First-principles data

Ba<sub>2</sub>EuCu<sub>3</sub>O<sub>7</sub> (Pmmm) by r2SCAN -> V/N 13.4 Å³/atom
Er<sub>4</sub>Pd<sub>7</sub>Ga<sub>6</sub> (Im-3m) by r2SCAN -> V/N 17.7 Å³/atom